Calculated properties

r2SCAN+rVV10 predicts that the reaction PH3(g) + CH3* → PH2* + CH4(g) (exchange with a surface group; the molecule's H atom bonds to the surface group's C atom, and the rest of the molecule stays on the surface) at a surface Ga atom on otherwise clean GaP(110) (a neighbouring P bears H, 1.25 nm² cell) (remark: charges from the smooth valence density) has a transition-state Bader charge of the reacting gallium atom of 0.97 e, a transition-state Bader charge of the reacting carbon atom of -0.48 e, a transition-state Bader charge of the reacting phosphorus atom of 0.70 e and a transition-state Bader charge of the reacting hydrogen atom of 0.21 e.